Calculated properties

With r²SCAN, we obtain for BaSrCa2Ti4O12 (space group I4/mmm) (+3% biaxial strain in the (001) plane) a strain energy of 23.92 meV per atom and an average in-plane normal stress (+ tensile, − compressive) of 10.13 GPa.
Calculations on MgZnGaAl₃O₈ (space group R3m, no. 160) (+1.6% biaxial strain parallel to (0001)) with PET-OMat-S (machine-learned potential) yield a strain energy of 5.970 meV per atom and an average in-plane normal stress (+ tensile, − compressive) of 5.816 GPa.
With PET-OMat-S (machine-learned potential), we obtain for Fe₂Co₃Ni₃ (space group P-4m2, no. 115) (-1% biaxial strain parallel to (001)) a strain energy of 1.318 meV per atom and an average in-plane normal stress (+ tensile, − compressive) of -1.960 GPa.
Calculations on MoSeS (space group P-3m1, no. 164) (-0.8% biaxial strain parallel to (0001)) with PET-OMat-S+D3(BJ) (machine-learned potential) yield a strain energy of 1.729 meV per atom and an average in-plane normal stress (+ tensile, − compressive) of -1.930 GPa.
With rigid-ion Morse (force field), we obtain for reidite (ZrSiO4) (space group I41/a) (+2% biaxial strain in the (100) plane, other dimensions held) a strain energy of 14.13 meV per atom and an average in-plane normal stress (+ tensile, − compressive) of 10.67 GPa.
Calculations on CdSnGe₂O₇ (space group C2, no. 5) (-2.4% equibiaxial strain in (001), other strain components zero) with MACE-MPA-0+D3(BJ) (machine-learned potential) yield a strain energy of 13.28 meV per atom and an average in-plane normal stress (+ tensile, − compressive) of -7.081 GPa.
With PET-OMat-S+D3(BJ) (machine-learned potential), we obtain for tetradymite-type Sb₂SeTe₂ (+1.5% biaxial strain parallel to (0001)) a strain energy of 0.359 meV per atom and an average in-plane normal stress (+ tensile, − compressive) of 0.123 GPa.
With PET-OMat-S (machine-learned potential), we obtain for ZrNbO₄ (space group R-3m, no. 166) ([11-20] axis strained uniaxially by -0.75%) a strain energy of 0.488 meV per atom and a uniaxial stress (tension positive) of -1.937 GPa.
Calculations on In₃GaN₄ (space group Pm, no. 6) (+0.75% biaxial strain parallel to (001)) with GFN1-xTB (tight binding) yield a strain energy of 0.798 meV per atom and an average in-plane normal stress (+ tensile, − compressive) of 1.043 GPa.
With PET-MAD-S 1.6 (machine-learned potential), we obtain for PtCu2 (space group P-3m1) (+1.5% biaxial strain in the (0001) plane) a strain energy of 5.685 meV per atom and an average in-plane normal stress (+ tensile, − compressive) of 4.526 GPa.
Calculations on GeSiO₄ (space group Cmmm, no. 65) (ε = +3% along [010], all other strain components zero) with optB88-vdW yield a strain energy of 10.95 meV per atom and a uniaxial stress (tension positive) of 12.36 GPa.
Calculations on Pb₃Sn₂S₅ (space group C2/m, no. 12) ([100], [010] shear strain component = +3.38%) with r²SCAN yield a strain energy of -3.317 meV per atom and a σ_shear of 0.517 GPa.
Calculations on MnPtNi₂ (space group Pmm2, no. 25) (+1% biaxial strain parallel to (001)) with SevenNet-0 (machine-learned potential) (remark: doubtful: this method may have relaxed the cell to another structure than the given one) yield a strain energy of -0.886 meV per atom and an average in-plane normal stress (+ tensile, − compressive) of 1.690 GPa.
With rigid-ion Morse (force field), we obtain for orthorhombic Ba₂SiO₄ (-1.5% biaxial strain parallel to (010)) a strain energy of 3.388 meV per atom and an average in-plane normal stress (+ tensile, − compressive) of -2.253 GPa.
With r2SCAN+rVV10, we obtain for W₂Se₃S (space group Cm, no. 8) (+2.4% equibiaxial strain in (001), other strain components zero) a strain energy of 17.77 meV per atom and an average in-plane normal stress (+ tensile, − compressive) of 5.687 GPa.
Calculations on an isolated sheet of CdSn₃O₄ (-2% in-plane uniaxial strain perpendicular to the shortest lattice vector) with GGA-PBEsol yield a strain energy of 3.432 meV per atom and a σ2D (uniaxial, tensile positive) of -1.327 N/m.
With GGA-PBE, we obtain for In4Sn (space group C2/m) (+0.75% biaxial strain in the (001) plane) (remark: doubtful) a strain energy of 0.301 meV per atom.
With GGA-PBEsol, we obtain for NaCsGeCl6 (space group F-43m) (-0.8% biaxial strain in the (110) plane) a strain energy of 0.708 meV per atom and an average in-plane normal stress (+ tensile, − compressive) of -0.243 GPa.
Calculations on MgZnO₂ (space group P3m1, no. 156) (+1% biaxial strain parallel to (0001)) with rigid-ion Morse (force field) yield a strain energy of 1.000 meV per atom and an average in-plane normal stress (+ tensile, − compressive) of 1.317 GPa.
With r²SCAN, we obtain for Ge4SSe3 (space group Pm) (+1.2% uniaxial strain along [100]) (remark: doubtful: it includes the strain energy of another functional's geometry) a strain energy of -1.061 meV per atom.
With MACE-MPA-0 (machine-learned potential), we obtain for an isolated sheet of MoTe₂ (+2.4% uniaxial strain along the shortest lattice vector) a strain energy of 5.314 meV per atom and a σ2D (uniaxial, tensile positive) of 1.937 N/m.
Calculations on TiAl₂ (space group Cmmm, no. 65) ([001] axis strained uniaxially by +1.5%) with MEAM (force field) yield a strain energy of 1.392 meV per atom and a uniaxial stress (tension positive) of 1.844 GPa.
With PBE+rVV10L, we obtain for Ba₂GaTaO₆ (space group P4/mmm, no. 123) (-1.2% biaxial strain parallel to (100)) a strain energy of 3.979 meV per atom and an average in-plane normal stress (+ tensile, − compressive) of -3.657 GPa.
Calculations on SiGe (space group Pmma, no. 51) (+2.4% biaxial strain parallel to (100)) with LDA yield a strain energy of 13.85 meV per atom and an average in-plane normal stress (+ tensile, − compressive) of 4.276 GPa.
Calculations on BN (space group P-6m2) (+1.6% biaxial strain in the (0001) plane) with GFN1-xTB (tight binding) yield a strain energy of 15.17 meV per atom and an average in-plane normal stress (+ tensile, − compressive) of 15.83 GPa.
With GGA-PBE, we obtain for K₄NaCl₅ (space group R-3m, no. 166) (-1.2% biaxial strain parallel to (0001)) a strain energy of 0.816 meV per atom and an average in-plane normal stress (+ tensile, − compressive) of -0.345 GPa.
Calculations on CdHgS₂ (space group P3m1, no. 156) (+1.5% biaxial strain parallel to (0001)) with Stillinger-Weber (force field) yield a strain energy of 4.318 meV per atom and an average in-plane normal stress (+ tensile, − compressive) of 1.817 GPa.
With SevenNet-0 (machine-learned potential), we obtain for BaSrRu₂O₆ (space group P4/mmm, no. 123) ([110] axis strained uniaxially by -2%) a strain energy of 2.552 meV per atom and a uniaxial stress (tension positive) of -3.133 GPa.
With PBE+D3(BJ), we obtain for AlAsS₂Se₂ (space group P-4, no. 81) ([110] axis strained uniaxially by +2%) a strain energy of 0.238 meV per atom and a uniaxial stress (tension positive) of 0.162 GPa.
Calculations on wadsleyite (Mg2SiO4) (space group Imma) (-0.5% uniaxial strain along [001]) with GGA-PBEsol yield a strain energy of 0.167 meV per atom and a uniaxial stress (tension positive) of -1.103 GPa.
Calculations on cubic KNbO₃ (+2.25% equibiaxial strain in (001), other strain components zero) with PET-OMAD-S (machine-learned potential) yield a strain energy of 17.34 meV per atom and an average in-plane normal stress (+ tensile, − compressive) of 9.178 GPa.
Calculations on Ga₄PAs₂Sb (space group Pm, no. 6) (-1.2% biaxial strain parallel to (001)) with GGA-PBE yield a strain energy of 3.128 meV per atom and an average in-plane normal stress (+ tensile, − compressive) of -1.612 GPa.